Calculated properties

According to r²SCAN, Mo on Si's site paired with one Si vacancy in tetragonal MoSi$_2$ in I4/mmm (remark: not checked against measurements; uses lower magnetic states in which it wasn't relaxed) has a migration volume (in the basal plane) of 3.1 Å³, a Vineyard attempt frequency (in the basal plane) of 14 THz and a magnitude of the saddle's imaginary frequency (in the basal plane) of 3.3 THz.